Computed values

With MACE-MPA-0+D3(BJ) (machine-learned potential), we obtain for GaScO₃ (Pm-3m) a bulk modulus B0 of 200 GPa.

Calculations on ordered W₀.₆Mo₀.₄Si₂ (C2/m) with PET-OMat-S (machine-learned potential) yield a bulk modulus B0 of 210 GPa.

Calculations on NiPt₂CoSi₄ (Pm) with MACE-MPA-0 (machine-learned potential) yield a bulk modulus B0 of 184 GPa.

Calculations on AlBNSb (P-6m2) with PBE+D3(BJ) yield a bulk modulus B0 of 73 GPa.

Calculations on β-lithium aluminide (Fd-3m) with PBEsol yield a bulk modulus B0 of 50 GPa.

Calculations on Al5P3As2 (Imm2) with PET-OMAD-S+D3(BJ) (machine-learned potential) yield a bulk modulus B0 of 81 GPa.

With MEAM (force field), we obtain for Fe₂Mn (Fmmm) a bulk modulus B0 of 162 GPa.

With MACE-MPA-0+D3(BJ) (machine-learned potential), we obtain for cadmium oxide (CdO) (P4₂/mnm) a bulk modulus B0 of 84 GPa. Experimentally, CdO (monteponite, Fm-3m) has a bulk modulus of 148 GPa (isothermal).